Calculated properties

[HSE06 hybrid DFT] RuNi₂Al₃ in P4/mmm: electronic density of states near the Fermi level (within about 0.2 eV) = 0.238 states/eV per atom